Calculations on As2Ge2Te5 (P-3m1, #164) (uniaxial strain ∥ [11-20]: -0.5%) with rev-vdW-DF2 yield a strain-induced change in total energy of 0.168 meV per atom and a longitudinal stress in uniaxial tension (+) or compression (−) of -0.392 GPa.
With DFT-LDA, we obtain for Br2Cl3F3 (Cm, #8) a hole effective mass (harmonic mean over directions) of 3.023 m_e.
With DFT (PBEsol), we obtain for CaCO3 (Pnma) (+1.6% biaxial strain in the (001) plane, other dimensions held) a strain-induced change in total energy of 3.127 meV per atom and a ⟨σ_∥⟩ (tension positive) of 2.753 GPa.
With GFN1-xTB (tight binding), we obtain for InAlP2 (P3m1) a volume per atom of 23.8 Å³ per atom.
With DFT (PBEsol), we obtain for F12Na4PdPt (R-3m, #166) (remark: doubtful: it includes the strain energy of another functional's geometry) a ΔE_f of -1.97 eV/atom.
With r2SCAN meta-GGA, we obtain for NbO8Sc2Ta (P2, #3) a cell length a of 4.821 Å, a unit-cell parameter b of 5.699 Å, a c-axis lattice parameter of 5.114 Å, a density of 5.812 g/cm³, a mean nearest-neighbor separation of 1.951 Å and a lattice angle β of the conventional cell of 91.29 degrees.
Calculations on Au2CuInSn4 (P2/m, #10) (uniaxial strain ∥ [100]: +2.25%) with WC yield a theoretical energy band gap of 0.00 eV.
Calculations on MgO6Sn5 (P4mm, #99) (+2.25% biaxial strain in (001), no Poisson relaxation) with r²SCAN+D3(BJ) yield a mean nearest-neighbor separation of 2.179 Å, a distance from tin to the closest atom in its first coordination shell of 2.223 Å and a longest center-to-vertex distance in the Sn coordination polyhedron of 2.267 Å.